| Compound | Space group | Theory | Formation energy [eV per atom] |
|---|---|---|---|
| LiGa2PSe2 | I-4m2 | PET-OMAD-S (machine-learned potential) | -0.71 |